{"compound": "MgCdZnSe3", "space_group": "P63mc", "system": "at 6 GPa", "method": "PBEsol+U", "electron effective mass m* [m₀]": 0.12}
{"compound": "stannite-type CuMn2InSe4", "method": "r²SCAN", "electron effective mass m* [m₀]": 0.23}
{"compound": "C3FN", "space_group": "P21/m", "system": "at 3 GPa", "method": "GLLB-SC", "electron effective mass m* [m₀]": 1.39}
{"compound": "RbLaS2", "space_group": "R-3m", "system": "on the lattice of RbLaSe2", "method": "GGA-PBEsol", "electron effective mass m* [m₀]": 0.76}
{"compound": "PbMg2O3", "space_group": "Immm", "method": "r²SCAN", "electron effective mass m* [m₀]": 0.31}
{"compound": "N", "space_group": "Immm", "system": "at 3 GPa", "method": "rev-vdW-DF2", "remark": "doubtful: two programs disagree under rev-vdW-DF2", "electron effective mass m* [m₀]": 1.46}
{"compound": "C11H7N", "space_group": "P21", "method": "LDA", "electron effective mass m* [m₀]": 3.01}
{"compound": "LaAlSiO", "space_group": "P63mc", "system": "at 7.5 GPa", "method": "r²SCAN", "electron effective mass m* [m₀]": 0.30}
{"compound": "hexagonal delafossite ScCuO2", "method": "r²SCAN", "electron effective mass m* [m₀]": 1.01}
{"compound": "C8H22N2O20", "space_group": "P-1", "system": "at 4.5 GPa", "method": "rev-vdW-DF2", "remark": "doubtful", "electron effective mass m* [m₀]": 6.66}
{"compound": "BaSn3O4", "space_group": "P-62c", "method": "TASK", "electron effective mass m* [m₀]": 0.62}
{"compound": "Ag2ZnSiS4", "space_group": "Pc", "system": "+3% [010] uniaxial strain", "method": "GGA-PBEsol", "electron effective mass m* [m₀]": 0.19}
{"compound": "Mg2Zn3S2Se3", "space_group": "Imm2", "system": "+1% biaxial strain in the (010) plane", "method": "r²SCAN", "electron effective mass m* [m₀]": 0.19}
{"compound": "ZnAl2Se4", "space_group": "R-3m", "system": "+3% biaxial strain in the (0001) plane, other dimensions held", "method": "rev-vdW-DF2", "electron effective mass m* [m₀]": 0.14}
{"compound": "LaYAl2O6", "space_group": "P4/mmm", "method": "mBEEF", "electron effective mass m* [m₀]": 0.60}
{"compound": "β-gallium(II) sulfide", "method": "MS1", "electron effective mass m* [m₀]": 0.49}
{"compound": "PbHg2S2Se", "space_group": "C2", "system": "on the lattice of CdHg2S2Se", "method": "rev-vdW-DF2", "remark": "doubtful", "electron effective mass m* [m₀]": 0.28}
{"compound": "AsOF", "space_group": "Cc", "method": "PBEsol+D3", "electron effective mass m* [m₀]": 0.84}
{"compound": "PbMoO4 (lead molybdate)", "space_group": "I41/a", "system": "at 16 GPa", "method": "r²SCAN", "electron effective mass m* [m₀]": 0.92}
{"compound": "Ba2NbIrO6", "space_group": "Fm-3m", "method": "r²SCAN", "remark": "doubtful", "electron effective mass m* [m₀]": 0.38}
{"compound": "Li8SnPbO8", "space_group": "Amm2", "method": "LDA", "electron effective mass m* [m₀]": 0.54}
{"compound": "Ruddlesden–Popper Sr3Ti2O7", "method": "GGA-PBEsol", "remark": "doubtful", "electron effective mass m* [m₀]": 0.58}
{"compound": "CuAlTe2", "space_group": "I-42d", "system": "-0.75% uniaxial strain along [001]", "method": "r²SCAN", "electron effective mass m* [m₀]": 0.14}
{"compound": "Cs2InBiI6", "space_group": "R3", "system": "+1.5% shear strain between [1-100] and [0001]", "method": "GGA-PBEsol", "remark": "doubtful: the cells may differ in a second way, such as a distortion that only some of them made, so their differences needn't come from the stated change", "electron effective mass m* [m₀]": 0.09}
{"compound": "NaBaHfNbO6", "space_group": "F-43m", "method": "GGA-PBEsol", "electron effective mass m* [m₀]": 0.48}
{"compound": "C7H5BrO2", "space_group": "P21", "method": "HSE06+D3(BJ)", "electron effective mass m* [m₀]": 3.80}
{"compound": "Y4GaScN6", "space_group": "C2/m", "method": "mBEEF", "electron effective mass m* [m₀]": 0.32}
{"compound": "C4H8N10O8", "space_group": "P-1", "system": "at 3 GPa", "method": "HSE06+D3(BJ)", "remark": "doubtful", "electron effective mass m* [m₀]": 3.75}
{"compound": "C2H14F4O5SZr", "space_group": "P-1", "method": "rVV10", "remark": "doubtful", "electron effective mass m* [m₀]": 7.40}
{"compound": "AsS", "space_group": "C2/c", "method": "rev-vdW-DF2", "remark": "doubtful", "electron effective mass m* [m₀]": 0.63}
{"compound": "Sr2AsBr", "space_group": "R-3m", "system": "keeping the Sr2AsCl lattice", "method": "GLLB-SC", "electron effective mass m* [m₀]": 0.46}
{"compound": "CTe2 (carbon ditelluride)", "space_group": "Pbcn", "method": "HSE06+D3", "remark": "doubtful", "electron effective mass m* [m₀]": 0.73}